Simulation summary

Calculations on Na<sub>4</sub>Br<sub>3</sub>Cl (space group Pm-3m) with LDA yield a ΔE<sub>mix</sub> vs. Fm-3m NaCl and Fm-3m NaBr of 10.41 meV atom⁻¹.

Calculations on Na<sub>4</sub>BrCl<sub>3</sub> (space group Pm-3m) with LDA yield a ΔE<sub>mix</sub> vs. Fm-3m NaCl and Fm-3m NaBr of 11.23 meV atom⁻¹.